DFT results

Cd2TiSe2S2 in Fmm2, orthorhombic
functional: LAK
electron effective mass: 0.74 mₑ

TiNb2Mo3 in P4/mmm
functional: GGA-PBEsol
bulk modulus: 214 GPa

Zr3CuZn2 in P4mm, tetragonal
functional: r2SCAN+D3(BJ)-ATM+SOC
V/N: 18 Å³ per atom

Zr4PdPt3Ge4 in P-43m, cubic
functional: PET-MAD-S 1.6 (machine-learned potential)
bulk modulus: 142 GPa

Mg2NiCu3 in R-3m
functional: TM
formation energy from the elements: -0.1 eV/atom

SbAsN6 in R3, rhombohedral
functional: BLYP+D3(BJ)+SOC
m_h* (harmonic average over directions): 0.565 mₑ
isotropic shear modulus μ (Hill approximation): 45.35 GPa
Hill Young's modulus E_H: 118.0 GPa
C11: 117.1 GPa
C12: 79.33 GPa

MoPAs in Cmc2_1, orthorhombic, -1.5% (001) biaxial strain
functional: HSE
theoretical bandgap: 0.0 eV

Sr2BaAl in P4mm, tetragonal
functional: vdW-DF
C13: 17.08 GPa
C33: 20.22 GPa
C44: 13.85 GPa
ν_VRH: 0.302
v_L (polycrystal): 3.111 km/s
polycrystalline shear wave velocity: 1.658 km/s

HgZn3S2Se2 in Pm, +1% uniaxial strain along [100]
functional: SOGGA
V/N: 22 Å³ per atom

ordered Ba0.5Sr0.5Al2S2Se2 in C222, orthorhombic
functional: GGA-PBEsol
remark: without LO-TO splitting
ω_max(Γ): 473 cm⁻¹

L10 VPt, +1.5% (100) biaxial strain
functional: PBEsol+DMFT
maximum long-time d-shell magnetic moment in the paramagnetic phase: 0.399 μB
max. d-shell μ_inst: 1.962 μB
mass enhancement m*/m: 1.426

HfZr2S3Se3 in P3m1, trigonal
functional: MACE-MPA-0+D3(BJ) (machine-learned potential)
bulk modulus: 40 GPa

PbSiGe6 in I-4
functional: DFT-LDA
DOS within ~0.4 eV of E_F: 0.071 states/eV per atom
isotropic shear modulus μ (Hill approximation): 48.09 GPa
Hill Young's modulus E_H: 116.5 GPa
highest zone-center phonon frequency of the computed cell: 368.3 cm⁻¹
ν_VRH: 0.211
v_L (polycrystal): 4.669 km/s

ordered Sn0.125Ge0.25Si0.625 in Pmm2, orthorhombic, -3.6% (100) biaxial strain
functional: DFT-LDA
V/N: 21 Å³ per atom

Lu4N2TeSSe in Cm, monoclinic
functional: rev-vdW-DF2
remark: doubtful: it includes the strain energy of another functional's geometry
Lu4N2S2Se–Lu4N2Te2Se mixing energy (C2/m endmembers as reference): 22.08 meV atom⁻¹

Ac2O3 in P-3m1, at 16 GPa
functional: HSE
remark: without LO-TO splitting
ω_max(Γ): 462 cm⁻¹

ordered CuIn0.5Ga0.5Se2 in I-42m, tetragonal
functional: r2SCAN+SOC
V/N: 23 Å³ per atom

Hf2AlC in R-3m, rhombohedral
functional: HSE
DOS within ~0.2 eV of E_F: 0.203 states/eV per atom
mean carrier speed at the Fermi energy: 7.544 10⁵ m/s

MgHgZnS3 in Imm2, orthorhombic
functional: r2SCAN+D3(BJ)-ATM
electron effective mass: 0.19 mₑ

Cu4Zn2Si2Se5S3 in P1
functional: GW (G0W0@HSE06)
theoretical bandgap: 2.2 eV

VW2 in P-3m1, trigonal
functional: PET-OMat-S (machine-learned potential)
lowest optical phonon frequency at Γ (imaginary shown as negative): 156.6 cm⁻¹

MgSe2 in R-3m, rhombohedral, +3.6% (0001) biaxial strain
functional: HSE
theoretical bandgap: 1.0 eV

ZnNi2AuN in P4/mmm, tetragonal
functional: GGA-PBEsol
remark: without LO-TO splitting
ω_max(Γ): 568 cm⁻¹

ordered Mg0.25Zn1.75SO in Cm, monoclinic
functional: PBEsol+D3(BJ)
remark: doubtful: it includes the strain energy of another functional's geometry
formation energy from the elements: -1.2 eV/atom